Calculated properties

Crystal	Space group	Theory	Result
tetragonal YRh<sub>2</sub>Si<sub>2</sub>	I4/mmm, #139	DFT-r2SCAN	density 7.17 g/cm³; energy above competing phases -102 meV/atom; cohesive energy 6.05 eV/atom; states at Fermi level 0.44 per eV per atom
orthorhombic Mg<sub>11</sub>Mn<sub>2</sub>O<sub>13</sub>	Immm, #71	r2SCAN+U	bulk modulus 165 GPa